DFT results

[r2SCAN meta-GGA] B6Ba3Ge2O16 [#2]: rms displacement along one axis (B, 0 K) = 5.2 pm, rms displacement along one axis (B, 300 K) = 8.1 pm, rms displacement along one axis (O, 0 K) = 5.8 pm, rms displacement along one axis (O, 300 K) = 10.1 pm, rms displacement along one axis (Ge, 0 K) = 3.5 pm, rms displacement along one axis (Ge, 300 K) = 7.2 pm
[r2SCAN meta-GGA] aluminum antimonide: rms displacement along one axis (Al, 0 K) = 5.4 pm, rms displacement along one axis (Al, 300 K) = 10.6 pm, rms displacement along one axis (Sb, 0 K) = 4.0 pm, rms displacement along one axis (Sb, 300 K) = 10.0 pm
[r2SCAN meta-GGA] Ga2MgN4Si [#121]: rms displacement along one axis (Ga, 0 K) = 3.5 pm, rms displacement along one axis (Ga, 300 K) = 5.7 pm
[r2SCAN meta-GGA] Cu2HgS4Si [#121]: rms displacement along one axis (Si, 0 K) = 4.7 pm, rms displacement along one axis (Si, 300 K) = 8.4 pm, rms displacement along one axis (S, 0 K) = 5.0 pm, rms displacement along one axis (S, 300 K) = 9.5 pm, rms displacement along one axis (Cu, 0 K) = 5.4 pm, rms displacement along one axis (Cu, 300 K) = 12.7 pm
[r2SCAN meta-GGA] delafossite copper(I) aluminate [#166]: rms displacement along one axis (O, 0 K) = 4.7 pm, rms displacement along one axis (O, 300 K) = 6.2 pm, rms displacement along one axis (Al, 0 K) = 4.1 pm, rms displacement along one axis (Al, 300 K) = 5.8 pm, rms displacement along one axis (Cu, 0 K) = 4.5 pm, rms displacement along one axis (Cu, 300 K) = 8.8 pm
[r2SCAN meta-GGA] HgCd3S4 [P-43m]: rms displacement along one axis (S, 0 K) = 5.3 pm, rms displacement along one axis (S, 300 K) = 12.1 pm, rms displacement along one axis (Cd, 0 K) = 4.7 pm, rms displacement along one axis (Cd, 300 K) = 13.6 pm, rms displacement along one axis (Hg, 0 K) = 4.7 pm, rms displacement along one axis (Hg, 300 K) = 16.6 pm
[r2SCAN meta-GGA] AsBBa3O3 [#194]: rms displacement along one axis (Ba, 0 K) = 4.0 pm, rms displacement along one axis (Ba, 300 K) = 10.4 pm
[r2SCAN meta-GGA] LiNbO6Sr3 [#167]: rms displacement along one axis (Nb, 0 K) = 3.4 pm, rms displacement along one axis (Nb, 300 K) = 6.8 pm
[r2SCAN meta-GGA] AgAlO8Si3 [#2]: rms displacement along one axis (O, 0 K) = 6.2 pm, rms displacement along one axis (O, 300 K) = 11.8 pm, rms displacement along one axis (Al, 0 K) = 4.5 pm, rms displacement along one axis (Al, 300 K) = 8.4 pm, rms displacement along one axis (Si, 0 K) = 4.3 pm, rms displacement along one axis (Si, 300 K) = 8.2 pm
[r2SCAN meta-GGA] CdMg2Te3 [#9]: rms displacement along one axis (Mg, 0 K) = 6.3 pm, rms displacement along one axis (Mg, 300 K) = 14.1 pm, rms displacement along one axis (Cd, 0 K) = 4.8 pm, rms displacement along one axis (Cd, 300 K) = 15.0 pm, rms displacement along one axis (Te, 0 K) = 4.4 pm, rms displacement along one axis (Te, 300 K) = 12.9 pm
[r2SCAN meta-GGA] HgMgSSe [#160]: rms displacement along one axis (Mg, 0 K) = 6.2 pm, rms displacement along one axis (Mg, 300 K) = 13.0 pm, rms displacement along one axis (S, 0 K) = 5.6 pm, rms displacement along one axis (S, 300 K) = 12.4 pm, rms displacement along one axis (Se, 0 K) = 4.7 pm, rms displacement along one axis (Se, 300 K) = 15.6 pm
[r2SCAN meta-GGA] perovskite GaO3Y [#62]: rms displacement along one axis (O, 0 K) = 5.3 pm, rms displacement along one axis (O, 300 K) = 7.2 pm, rms displacement along one axis (Ga, 0 K) = 3.5 pm, rms displacement along one axis (Ga, 300 K) = 5.8 pm, rms displacement along one axis (Y, 0 K) = 3.5 pm, rms displacement along one axis (Y, 300 K) = 6.5 pm
[r2SCAN meta-GGA] chalcopyrite copper gallium disulfide: rms displacement along one axis (S, 0 K) = 4.8 pm, rms displacement along one axis (S, 300 K) = 8.6 pm, rms displacement along one axis (Cu, 0 K) = 5.2 pm, rms displacement along one axis (Cu, 300 K) = 11.6 pm, rms displacement along one axis (Ga, 0 K) = 4.2 pm, rms displacement along one axis (Ga, 300 K) = 8.8 pm
[r2SCAN meta-GGA] BeCu2SnTe4 [#82]: rms displacement along one axis (Te, 0 K) = 3.9 pm, rms displacement along one axis (Te, 300 K) = 9.9 pm
[r2SCAN meta-GGA] La6MoO12 [#148]: rms displacement along one axis (O, 0 K) = 6.0 pm, rms displacement along one axis (O, 300 K) = 9.2 pm, rms displacement along one axis (Mo, 0 K) = 3.3 pm, rms displacement along one axis (Mo, 300 K) = 6.6 pm, rms displacement along one axis (La, 0 K) = 3.4 pm, rms displacement along one axis (La, 300 K) = 7.6 pm
[r2SCAN meta-GGA] Cu8GeS6 [Pmn21]: rms displacement along one axis (S, 0 K) = 5.2 pm, rms displacement along one axis (S, 300 K) = 10.6 pm, rms displacement along one axis (Cu, 0 K) = 5.9 pm, rms displacement along one axis (Cu, 300 K) = 15.7 pm, rms displacement along one axis (Ge, 0 K) = 4.0 pm, rms displacement along one axis (Ge, 300 K) = 8.8 pm